PBEsol on HSE06 geometries predicts that the B_N–H_i complex in hexagonal BN (at the measured lattice, charge 0, spin 1/2, about Cs symmetry, nucleus: B with 3 N at 1.44 to 1.45 Å, 3.96 Å from the atom with the most spin, mean of 2 alike) has an isotropic ¹¹B hyperfine coupling constant of 8.05 MHz, a b(¹¹B) (A∥ = a + 2b) of 1.37 MHz, a nuclear quadrupole coupling constant of ¹¹B of 3.41 MHz and a spin-up minus spin-down electron count in the atom's Voronoi cell of 0.008 electrons.